Calculated properties

## triclinic InBiTe₃ (No. 2)
rVV10 results
calculated occupied-unoccupied gap: 0.017 eV

## (10-10)-oriented trigonal Cu₄Ag₅ surface (No. 157), film 8.3 angstroms in thickness
PBEsol results
surface formation energy: 1.26 J m⁻²

## CoPdO₂ delafossite, substitutional Nb on the Co site, 25% Nb substitution
PBEsol results
remark: doubtful: the average over energy may be far from the value at the Fermi level itself, and can even change the other way
density of electronic states g(E) within roughly 0.4 eV on either side of the Fermi level: 0.489 states/eV per atom

## Ca2Ir2Ga (Immm), (100) surface, 6.0 Å film
PBEsol results
surface formation energy: 1.37 J m⁻²

## orthorhombic Bi₂Pd₄InSb (No. 44)
PBEsol results
V/N: 20.9 A^3/atom

## (010)-oriented monoclinic Sn₅BaTe₆ surface (No. 12), film 6.8 angstroms in thickness
r2SCAN results
calculated energy gap: 0.00 eV

## orthorhombic Ga₂MgCa₅ (No. 69), neutral vacancy on the Mg sublattice, cell size N_atoms = 32
HSE06 results
density of electronic states g(E) within roughly 0.4 eV on either side of the Fermi level: 0.679 states/eV per atom

## (101)-oriented tetragonal ZnNb₄Si surface (No. 124), film 5.9 angstroms in thickness
PBEsol results
calculated energy gap: 0.00 eV

## IrO2 (P42/mnm), Er substituting for Ir, 1 in 8
PBEsol results
substitutional energy: -5.16 eV

## rhombohedral AlMg₃Ba₂ (No. 166), substitutional Pb on the Al site, sublattice concentration 1/4
r2SCAN results
substitutional energy: -1.19 eV

## monoclinic Zn₂GeTe₄ (No. 5)
PET-OMAD-S (machine-learned potential) results
V/N: 29.0 A^3/atom

## orthorhombic Au₂RbCs (No. 38)
r2SCAN results
a: 4.943 Å
b: 4.933 Å
cell parameter along the c axis: 12.53 Å
mass density: 6.655 g cm⁻³
average nearest-neighbor distance: 3.231 Å
shortest interatomic contact: 2.920 Å

## Ca4PdAg (P4/mcc), Ni substituting for Pd, 1 in 4
r2SCAN results
a: 7.272 Å
cell parameter along the c axis: 6.627 Å
mean distance between the dopant and its 10 nearest neighbours: 3.091 Å
ΔV/V (per-atom volumes): -0.691 %

## Ga3Al3P4As2 (Cm), Ge substituting for Ga (site 3 of 3), 1 in 9
r2SCAN results
substitutional energy: 1.79 eV

## CdTe (Pbca), (010) surface, 9.2 Å film
HSE06 results
surface formation energy: 0.15 J m⁻²

## trigonal Nb₂Ta₂CN (No. 156)
PET-MAD-S 1.6 (machine-learned potential) results
V/N: 13.8 A^3/atom